- HI* → H* + I* step on Si-terminated NbSi2(10-12) carrying a preadsorbed silicon density of 9.8 per nm², in-plane cell area 1.53 nm²: r²SCAN+rVV10//rev-vdW-DF2 (remark: the same calculation in rev-vdW-DF2 missed its lab check on clean surfaces' barriers; no saddle, as the path falls straight to the products; the top lies below the separated reactants or products) energy of the proposed path's top above the separately adsorbed products 1.81 eV, energy of the proposed path's top relative to the gas-phase reactant -0.43 eV
- the reaction O2* → 2 O* on Rh(211) precovered with 7.5 O per nm², 1.07 nm² cell: rev-vdW-DF2 (remark: this method missed its lab check on clean surfaces' barriers; the layer rearranges into a higher form than its reference, and a lower one may exist; no saddle, as the path falls straight to the products) energy of the proposed path's top above the separately adsorbed products 1.39 eV